HSE06 predicts that P_S (site 4 of 4) in monoclinic Zr2CoS4 in Cm (25% P doping) has a net spin moment of the cell of 2.016 μB and a largest spin moment on one atom of 1.984 μB.

HSEsol predicts that neutral V_As (next to 2 Ga and 2 In) in monoclinic InGa3NAs3 in Pm (32-site supercell) has a density of states within about 0.4 eV of the Fermi level of 0.099 states/eV per atom.

r2SCAN gives La_Ti in cubic Ti2C (1/32 substitution) a density of states within about 0.4 eV of the Fermi level of 0.521 states/eV per atom.

PBEsol gives Br substituting for Te (site 1 of 2) in Cd2Hg2SeTe3 in Pmm2 (1 in 12) (remark: doubtful) a substitution energy of -0.3 eV.

HISS gives orthorhombic Y2Pd4InGe3 in C222 a density of states within about 0.4 eV of the Fermi level of 0.432 states/eV per atom.

r2SCAN gives Cr_Bi in tetragonal Bi2O2Se in I4/mmm (1/10 substitution) a net spin moment of the cell of 3 μB.

optB88-vdW gives the (100) tetragonal MgLu2Ge2 surface in P4/mbm (7.1 Å thick film) a work function of 3.2 eV.

HSE06 predicts that neutral V_Se (next to 1 Cd, 2 Mg and 1 Zn) in monoclinic ordered Mg0.5Cd0.25Zn0.25Se in Cm (32-site supercell) has a computed widest gap near the Fermi level of 1.922 eV and a computed gap between filled and empty levels of 1.922 eV.

PBEsol gives a (10-10) surface slab of Zr3Mn3Ge2Si (thickness t ≈ 11 Å (ordered-cell indices), Sn substitution at the outermost Ge sites) a mean distance to the nearest neighbour of 2.551 Å, a height between the outermost atoms of 10.47 Å and a distance from a replaced site to the nearest atom of the rest of the film of 2.777 Å.

r2SCAN+SOC predicts that a neutral Hf vacancy (next to 8 Hf and 4 In) in Hf6InAl in P4/mmm (32-atom cell, from the pure elements) (remark: doubtful: it includes the strain energy of another functional's geometry) has a defect formation energy of 2.1 eV.

r2SCAN gives orthorhombic V2MnSi6 in C222 a density of states within about 0.4 eV of the Fermi level of 0.289 states/eV per atom, a spin polarisation near the Fermi level of -48.06 % and a largest spin moment on one atom of 1.230 μB.

r2SCAN+D3(BJ) predicts that Ge substituting for Sn (site 2 of 2) in Sn2PtS3Se3 in P3m1 (1 in 8) has a computed gap between filled and empty levels of 0.197 eV and a computed widest gap near the Fermi level of 0.202 eV.

SevenNet-l3i5 (machine-learned potential) predicts that the (001) orthorhombic HfO2 surface in Pbcn (10.4 Å thick film) has a surface energy of 1.4 J/m2.

HSE06 gives the (100) orthorhombic Cu2GeSe2Te surface in Imm2 (8.1 Å thick film) (remark: doubtful: this k-mesh is coarse for a metal) an electron affinity of 4.8 eV.

PBEsol gives rutile SnO2 a highest zone-centre vibration of the computed cell of 733.5 cm⁻¹.

HSE06 gives Te_Se (4-fold site) in monoclinic La2Se3 in P21/m (1/24 substitution) a lattice constant a of 8.417 Å, a lattice constant b of 4.275 Å, a lattice constant c of 8.529 Å, a mean distance from the doped site to its 4 nearest neighbours of 3.169 Å and a change in volume per atom of 0.762 %.